Simulation summary

According to LAK on r2SCAN geometries, an In atom (bonded to 6 O at 2.14 to 2.21 Å) in amorphous In-Ga-Zn-O (In:Ga:Zn = 2:3:1) (melt-quench model no. 7, without defects) (remark: such values missed their lab check, which had only other elements; a learned potential made the glass) has a quadrupole coupling C_Q of ¹¹⁵In of 90 MHz.
According to r2SCAN+rVV10, a surface Al atom (bonded to 3 O, and to N of the adsorbate; 0.3 Å above the adsorbate-free surface's top heavy atom) beside intact adsorbed MeNH2 on pristine (0001) facet of α-phase Al₂O₃ (coverage = 0.73/nm2) has a bond length Al-O of 1.72 Å and a bond length Al-N (to the adsorbate) of 1.96 Å.